- trigonal ScGaO$_{2}$ [P$\bar{3}$m1]: r2SCAN formation energy per atom -2.6 eV per atom
- cubic Y$_{3}$TiPd$_{4}$Sb$_{4}$ [P$\bar{4}$3m]: r2SCAN volume per atom 23 Å3/atom
- Y2CuFeO5 [Pnma]: r2SCAN+U compression modulus 140 GPa
- ScMoO3 [P-1]: r2SCAN compression modulus 189 GPa
- triclinic Cs$_{12}$TiPb$_{5}$Sn$_{3}$S$_{4}$ [P1]: r2SCAN+rVV10 magnetic moment 0.0 μB per atom
- monoclinic Na$_{2}$Mn$_{2}$S$_{3}$ [C2/c]: r2SCAN magnetic moment 0.0 μB per atom
- monoclinic CoPd$_{5}$Pb$_{2}$Bi$_{2}$Se$_{4}$ [C2]: PBEsol calculated E$_{g}$ 0.0 eV
- InRuO4 [I41md]: r2SCAN mass per unit volume 6.58 g/cm3, E$_{hull}$ (compound itself excluded from the hull) 32 meV atom⁻¹, E$_{coh}$ per atom 4.68 eV per atom